Calculations on Ca3Al2As4 in C2/c, No. 15 with HSE06 yield a calculated least direct gap of 1.73 eV and a calculated band gap with spin-orbit coupling of 1.71 eV.